{"compound": "KNaBaSnO4", "space_group": "P-1", "method": "DFT (PBEsol)", "average bond length from Na to its 5 closest atoms [Å]": 2.530}
{"compound": "NaLiCuW2O8", "space_group": "P1", "method": "DFT (PBE)", "average bond length from Na to its 5 closest atoms [Å]": 2.249}